DFT results

Crystal, Symmetry, Method, Remark, Magnetic moment [μB per atom]
NaSrCd2GeBi, P21/m, r²SCAN, -, 0.00
ScSi₂O₆, P2₁/m, r²SCAN, the magnetic order is undecided, 0.06
MgTaN₂, I4₁/amd, r²SCAN, -, 0.00
CsK6NaGe6Si2, Pa-3, HSEsol, -, 0.00
Li2AlV3S8, C2/m, r²SCAN, -, 0.29
CsBPO4F, P213, HSEsol, -, 0.00
Cu₂ZnMn(AsO₄)₂, C2/m, r²SCAN, -, 0.00
WSi, P6̄m2, r²SCAN, -, 0.00
MnGeSi2N5, P21/c, r²SCAN, -, 0.00
CoGa₂, P4/mmm, r²SCAN, the magnetic order is undecided, 0.05
Ca(VO)₂(PO₄)₂, Fdd2, r²SCAN+U, the magnetic order is undecided, 0.13
Li₂Ru₂Ge₂B, Cmcm, r²SCAN, -, 0.00
RuO₂, P4₂/mnm, r²SCAN, -, 0.00
Ba₅GeN₂, Pbam, r²SCAN, -, 0.00
ScTi₄Mn₂, I4/mmm, GGA-PBEsol, the magnetic order is undecided, 0.00
VMoO3, R3c, r²SCAN+U, -, 0.00
Rb2KI2, P3m1, rev-vdW-DF2, -, 0.00
Mo₃Bi, Pm3̄n, r²SCAN+rVV10, -, 0.00
LaMgSi2, I41/amd, r²SCAN, -, 0.00
ThScNi, Ima2, r²SCAN, -, 0.00
HfSiF₈, Pnma, r²SCAN+rVV10, -, 0.00
AlBSF₄, P2₁/c, r²SCAN+rVV10, -, 0.00
HfSbSiSe₆, P2₁/c, r²SCAN+rVV10, -, 0.00
TiW₂Fe, Fm3̄m, r²SCAN, -, 0.31